When BiSb [Fm-3m, #225] is calculated with PBE (remark: doubtful: it includes the strain energy of another functional's geometry), the relative energy E_rel (reference: P2/m structure) is 32.80 meV atom⁻¹.
We ran PBE on Ni₃Fe [I4/mmm, #139] (remark: doubtful: it includes the strain energy of another functional's geometry) and found that its relative energy E_rel (reference: P2/m structure) is -39.68 meV atom⁻¹.
We ran PET-OMat-S (machine-learned potential) on Li4MnCo3O8 [C2/m] and found that its relative energy E_rel (reference: P2/m structure) is 2.08 meV atom⁻¹.
We ran PET-OMat-S (machine-learned potential) on MnFe3 [P4/mmm] and found that its relative energy E_rel (reference: P2/m structure) is -11.60 meV atom⁻¹.
We ran WC on CoAl [R-3m, #166] (remark: doubtful: it includes the strain energy of another functional's geometry) and found that its relative energy E_rel (reference: P2/m structure) is 186.4 meV atom⁻¹.
We ran r²SCAN on Co3Ni [P-6m2] (remark: doubtful: it includes the strain energy of another functional's geometry) and found that its relative energy E_rel (reference: P2/m structure) is 1.36 meV atom⁻¹.
When YScO₃ [Pm-3m, #221] is calculated with rSCAN (remark: doubtful: it includes the strain energy of another functional's geometry), the relative energy E_rel (reference: P2/m structure) is 407.2 meV atom⁻¹.
When CoCu [Pm-3m] is calculated with SevenNet-l3i5 (machine-learned potential), the relative energy E_rel (reference: P2/m structure) is 139.2 meV atom⁻¹.
When CoNi [Pm-3m, #221] is calculated with r²SCAN (remark: doubtful: it includes the strain energy of another functional's geometry), the relative energy E_rel (reference: P2/m structure) is 130.8 meV atom⁻¹.